Simulation summary

B2GP-PLYP-D3(BJ)//ωB97X-D3(BJ) predicts that gaseous NiHCl (name: chlorohydridonickel) (remark: the singlet is spin-contaminated, so the true gap may differ much) has an electronic energy of the singlet relative to the triplet of 0.71 eV. PBE0-D3(BJ) predicts that gaseous AuMe(NMe3) has a dipole moment of 5.24 D, a HOMO energy of -6.21 eV, a calculated HOMO-LUMO gap of 5.83 eV, a zero-point energy of 417.6 kJ/mol, a standard entropy at 298 K of 396 J/(mol K) and a harmonic wavenumber of the strongest infrared band of 3006 cm-1. CCSD(T)//PBE0-D3(BJ) gives the gas-phase reaction BH2(CF3) → BH + CHF3 (remark: not checked against measurements) a reaction enthalpy at 298 K of 313.9 kJ/mol. PBEsol on HSE06 geometries gives interstitial Mo in monoclinic HfO2 [P21/c] (charge -3, spin 1/2, about C1 symmetry, nucleus: Mo with 4 O at 2.10 to 2.23 Å and 6 Hf at 2.55 to 2.75 Å, part of the defect and with the most spin) (remark: this charge is never the stable one) a net spin on the atom (in its Voronoi cell) of 0.464 electrons. DD-r2SCAN gives interstitial Cu (Cuᵢ) in zinc blende gallium arsenide (lowest-energy configuration for each charge state) an isotropic principal value of the elastic dipole (positive if it expands the crystal) (charge +1, Fermi level at the valence band top) of 4.5 eV. BEEF-vdW on rev-vdW-DF2 geometries gives an ordered monolayer of the thiol C2H6S (R-SH → RS* + ½ H2, R = ethyl) on clean gold (111) surface (surface density 5.49 molecules per nm², 2 in each cell) (remark: not checked against measurements; without the metal adatoms that real thiolates bind; without the herringbone reconstruction) a reaction energy per molecule (from the uncoated surface and the gas, negative if favourable) of -0.02 eV. optB88-vdW//rev-vdW-DF2 predicts that CH₂CCH adsorbed on the TiSi₂ (131) facet terminated by silicon and titanium (C54 structure, a axis shortest, c axis longest) (remark: the same calculation in rev-vdW-DF2 missed its lab check) has a formation energy (against CH4(g) and H2(g)) of 2.46 eV. LDA on r2SCAN+rVV10 geometries gives an orthorhombic (Pca2_1) Hf₀.₅Zr₀.₅O₂(111) ferroelectric capacitor with Ru(0001) electrodes at zero bias (6 cation monolayers, chemically ordered, hcp Ru epitaxially strained to the film, sharp interfaces, monodomain, P referenced to Fm-3m fluorite, 1/2 ML N added at the top interface (1 ML = one per outermost cation), P pointing down) (remark: the same calculation in HSE06 missed its lab check) an electron barrier (interface that the polarization points away from) of 1.77 eV, an electron barrier (interface that the polarization points toward) of 1.69 eV, a hole barrier (interface that the polarization points away from) of 2.19 eV and a hole barrier (interface that the polarization points toward) of 2.27 eV. r2SCAN gives an unsupported (100) film with a thickness of 0.48 nm, made of W (tungsten) [Im3̄m] (3 ML thick) (remark: not checked against measurements; magnetic here, unlike the bulk, perhaps spuriously) an excess energy over the bulk crystal (0 K) of 1.876 eV/atom and an excess energy per nominal surface area (0 K) of 4.48 J/m². LAK ΔSCF on r2SCAN geometries predicts that a Ga atom (neighbours O at 1.79, 1.93, 1.99, 2.00 and 2.02 Å; nearest metal Ga at 2.92 Å) in amorphous In-Ga-Zn oxide (In:Ga:Zn = 4:2:3) (defect-free, quenched sample 4) (remark: not checked against measurements; a learned potential made the glass) has a core-level Ga 2p binding-energy shift (relative to its element's mean in the defect-free film) of -0.37 eV. ωB97M-V//ωB97X-D3(BJ) gives gaseous CoOCl2 (name: dichlorooxocobalt) (remark: not checked against measurements; unsure, as CCSD(T) disagrees) an adiabatic ionization energy (the cation is rearranged) of 10.38 eV. r2SCAN predicts that a P substitutional on O (P_O) in monoclinic gallium oxide (lowest-energy configuration for each charge state) (remark: not checked against measurements) has a lowest principal value of the elastic dipole (positive if it expands the crystal) (charge -1, Fermi level at the valence band top) of 13.2 eV, a middle principal value of the elastic dipole (positive if it expands the crystal) (charge -1, Fermi level at the valence band top) of 15.4 eV and a highest principal value of the elastic dipole (positive if it expands the crystal) (charge -1, Fermi level at the valence band top) of 26.1 eV. PBEsol + Landauer transport predicts that the Σ41 (910)[001] symmetric tilt grain boundary in bcc Nb (remark: the same calculation in r2SCAN missed its lab check; may depend on the cell's size) has a specific resistance of 0.370 fΩ m², a mean electron reflection probability of 41.9 % and a Landauer conductance per area of 1.133 ×10¹⁵ S/m². transition-state theory on rev-vdW-DF2//r2SCAN+rVV10 predicts that the reaction Hf(NMe2)4 → C8H23HfN4* + H* (by C-H scission; Hf(NMe2)4 = tetrakis(dimethylamido)hafnium) at a full inhibitor layer of CF3COOH (bound by CF3COOH → C2O2F3* + ½ H2; 6.3 per nm²) on pristine Ru(0001) (at a gas pressure of 10 Pa, in a 1.57 nm² simulation cell) (remark: not checked against measurements; a higher saddle may lie on the way; assumes that the H is carried off; other bonds change too; the adsorbed precursor is ionized, so this holds only at about one per cell; the inhibitors move aside, over an unknown barrier; with estimated vibrations) has a log10 of the net rate per site in s⁻¹, ignoring competing reactions (150 °C) of -37.5, a log10 of the net rate per site in s⁻¹, ignoring competing reactions (250 °C) of -31.6 and a log10 of the net rate per site in s⁻¹, ignoring competing reactions (350 °C) of -27.6. PBEsol on HSE06 geometries predicts that Ni on Si's site in 4H-SiC [P63mc] (4H polytype, charge +1, spin 1/2, on the hexagonal site of Si, about Cs symmetry, nucleus: Si with 4 C at 1.87 to 1.90 Å, 3.13 Å from the atom with the most spin) (remark: the isotropic part lacks core polarization) has an isotropic ²⁹Si hyperfine coupling a of -14.2 MHz and an axial ²⁹Si hyperfine coupling b (A∥ = a + 2b) of -1.98 MHz. rev-vdW-DF2//r2SCAN+rVV10 predicts that the reaction Cu* + 2 HCl(g) + 2 pyridine(g) → CuCl2(py)2(g) + H2(g) (py = pyridine) at the added Cu atom (originally bonded to 3 Cu) on Cu(111) with an adatom (surface area of 1.37 nm² per cell) (remark: not checked against measurements) has an overall reaction energy per atom removed of -1.44 eV. ωB97M-V//ωB97X-D3(BJ) gives electron-impact cracking of MnOBr gas to MnBr⁺ + O + 2e⁻ (remark: not checked against measurements; spin-contaminated) a thermochemical threshold energy at 0 K of 11.70 eV. r2SCAN-D4/SMD//B3LYP-D4 gives the aqueous cleavage of the In-O bond of In(OH)2(H2O)-OIn(OH)2(H2O) (a cluster model of In2O3) by OH⁻ (3 further explicit waters, etchant at 1 mol/L, hydrolysis) (remark: this method missed its lab check; the metal has fewer neighbors than in many solids, so may react far more easily than its film; the metal may hold too few waters; ωB97M-V's barriers on metals are below measured ones; forms with a further bridge, which can be much lower, were left out) a Gibbs energy barrier at 25 °C (largest rise from the reactants or any minimum reached first) of 26.4 kJ/mol and a log10 of the Eyring rate per bond in s⁻¹ (25 °C, 1 mol/L of etchant) of 8.2. optB88-vdW//rev-vdW-DF2 predicts that an adlayer of OH on Ni(111) (0.85 nm² cell) (remark: not checked against measurements) has a mean formation energy per adsorbate (1.2 per nm², against H2O(g) and H2(g)) of -0.42 eV, a mean formation energy per adsorbate (4.7 per nm², against H2O(g) and H2(g)) of -0.32 eV, a mean formation energy per adsorbate (7.1 per nm², against H2O(g) and H2(g)) of -0.27 eV and a mean formation energy per adsorbate (9.4 per nm², against H2O(g) and H2(g)) of -0.22 eV. rev-vdW-DF2//r2SCAN+rVV10 predicts that the reaction H* + H* → H2(g) (recombinative desorption) with one atom from each of two neighbouring top atoms that aren't dimerised (GeH-H and GeH-H) on H-terminated Ge(001)-(2×1) under −3.0% in-plane strain (A = 2.41 nm² per surface cell) (remark: not checked against measurements) has a reaction energy (to the separated products) of -0.14 eV, a reaction energy (to the adsorbed products, before desorption) of -0.16 eV and a desorption energy of the gaseous product of 0.02 eV. RPBE on rescaled r2SCAN geometries predicts that H migration by the interstitial mechanism in RuSi [Pm-3m] (remark: not checked against measurements) has a migration barrier for diffusion in three dimensions (without zero-point energy) of 0.16 eV and a migration barrier for diffusion in three dimensions (with zero-point energy from r2SCAN) of 0.10 eV. r2SCAN gives a regular Si-N bond near the interface of nitrided SiO2 on Si(001) (1.5 Å into the amorphous SiO2 from interface 1, total charge 0, reaction: Si-N + H2 → Si-H + H-N) (remark: one path at one site in one model; may include a change elsewhere in the stack; the reactants have a lower arrangement; not checked against measurements) a forward barrier of 1.92 eV and a reaction energy (final less initial state) of 0.13 eV. rev-vdW-DF2//r2SCAN+rVV10 gives the reaction C4H9S* + H2O → BuSH + OH* at a full inhibitor layer of butanethiol (bound by BuSH + OH* → C4H9S* + H2O; 3.1 per nm²) on non-crystalline Ta₂O₅ with 4.7 surface OH groups per square nanometer (A = 1.27 nm² per cell) (remark: r2SCAN+rVV10 missed its lab check on layers' densities and losses; one patch of a glass that a learned potential made; the slab has a lower form) an activation barrier (from the adsorbed state) of 0.56 eV, a transition-state energy (relative to the separated reactants) of -0.20 eV, a reaction energy (from the separated reactants to the adsorbed products) of -0.64 eV, a reaction energy (from the separated reactants to the separated products) of 0.10 eV and a desorption energy of the gaseous product of 0.74 eV. r2SCAN predicts that GaNi₂ [P6₃/mmc] (r2SCAN lattice parameters and atomic positions) (remark: the lattice has imaginary phonons at 295 K in one or more functionals) has a ballistic conductance per area (across the (0001) plane) of 0.453 ×10¹⁵ S/m², a ballistic conductance per area (across the (10-10) plane) of 0.745 ×10¹⁵ S/m², a ballistic conductance per area (across the (11-20) plane) of 0.719 ×10¹⁵ S/m² and a ballistic conductance per area (across the (10-11) plane) of 0.647 ×10¹⁵ S/m².